Simulation summary

## Al₂In₃PSb₄ [R3m]
PBE0 results
computed smallest direct gap: 0.963 eV

## NaIBr6 [R-3]
PET-MAD-S 1.6+D3(BJ) (machine-learned potential) results
bulk modulus: 17 GPa